Calculated properties

inverse spinel MgGa2O4 in Imma, neutral Ga vacancy (4-fold site), 28-atom cell / vdW-DF2 / total spin moment per cell 3 μB / maximum local spin moment 0.641 μB
rutile MnF2 in P42/mnm, neutral Mn vacancy, 24-atom cell / MS2 (remark: doubtful: the moment doesn't fit the electron count, so bands are partly filled on this k-mesh) / total spin moment per cell 3.812 μB / maximum local spin moment 4.578 μB